Compound, Symmetry, System, Theory, Result
CHfNTi, I-4m2, -, PBEsol+DMFT, long-time d-shell moment in the paramagnet (maximum over sites) 0.072 Bohr magnetons; maximum instantaneous local moment of a d shell 1.482 Bohr magnetons; quasiparticle mass enhancement 1.106
TaVW2, Imm2, -, PBEsol+DMFT, long-time d-shell moment in the paramagnet (maximum over sites) 0.220 Bohr magnetons; maximum instantaneous local moment of a d shell 1.819 Bohr magnetons; quasiparticle mass enhancement 1.111
Co2Pd3Pt3, Fmmm, -, PBEsol+DMFT, long-time d-shell moment in the paramagnet (maximum over sites) 1.835 Bohr magnetons; maximum instantaneous local moment of a d shell 1.999 Bohr magnetons
HfNb2O8Sr, P-3m1, -, PBEsol+DMFT, long-time d-shell moment in the paramagnet (maximum over sites) 0.000 Bohr magnetons; maximum instantaneous local moment of a d shell 1.399 Bohr magnetons
Mn6Mo2W, Fmmm, -, PBEsol+DMFT, long-time d-shell moment in the paramagnet (maximum over sites) 2.190 Bohr magnetons; maximum instantaneous local moment of a d shell 2.856 Bohr magnetons
FeGe2, I4/mcm, +2.4% biaxial strain in the (110) plane, PBEsol+DMFT, long-time d-shell moment in the paramagnet (maximum over sites) 1.003 Bohr magnetons; maximum instantaneous local moment of a d shell 1.947 Bohr magnetons; quasiparticle mass enhancement 2.690
Al5V2Zn, Cmmm, -, PBEsol+DMFT, long-time d-shell moment in the paramagnet (maximum over sites) 0.389 Bohr magnetons; maximum instantaneous local moment of a d shell 1.932 Bohr magnetons; quasiparticle mass enhancement 1.379
AlCuIrPd, F-43m, -, PBEsol+DMFT, long-time d-shell moment in the paramagnet (maximum over sites) 0.000 Bohr magnetons; maximum instantaneous local moment of a d shell 0.702 Bohr magnetons; quasiparticle mass enhancement 1.007